We ran HISS on W_Sn in columbite-type tin dioxide (1 out of 8) and found that its net spin moment of the cell is 2 μB. We ran r2SCAN+rVV10 on Au substituting for Cu in Ti3Ru2Cu (P4/mmm) (1 in 4) and found that its density of states within about 0.4 eV of the Fermi level is 0.602 states/eV per atom. We ran PET-OMAD-S (machine-learned potential) on NaGeP (P63mc) (remark: without LO-TO splitting) and found that its highest zone-center phonon is 363 cm-1. When a (110) surface slab of YZrZn2 (roughly 7 angstroms thick, using the ordered phase's crystallographic axes) is calculated with vdW-DF3-opt1, the density of states within about 0.2 eV of the Fermi level is 1.164 states/eV per atom.